crystal & space group & case & functional & remark & work function [eV] \\
\hline
NbW$_{2}$S$_{4}$Te$_{2}$ & #8 & nanosheet, 1 layer & DFT-r2SCAN & - & 5.45 \\
Sc2O & P-3m1 & (11-20) surface, 4.8 Å film & DFT-HSE06 & - & 3.05 \\
Sn3CuO4 & - & P substituting for O (next to 4 Sn) in a sheet, 1 in 16 & DFT-HSE06 & doubtful & 5.07 \\
CaZnGa$_{3}$ intermetallic & - & thin film exposing the (100) face, about 8 Å thick, with Eu for the outermost Ca & DFT-PBEsol & - & 3.96 \\
YPo & #225 & (001) surface plane, 12.5 Å film & DFT-PBEsol & - & 3.39 \\
BiSb$_{2}$Te$_{4}$ & #166 & nanosheet, 2 layers & DFT-r2SCAN & - & 4.35 \\
YZnGa$_{3}$ intermetallic & - & thin film exposing the (100) face, about 8 Å thick, with In for the outermost Ga & DFT-HSE06 & - & 4.03 \\
Ti5MoCu2 & I4/mmm & (100) surface, 4.4 Å film & DFT-r2SCAN & - & 4.11 \\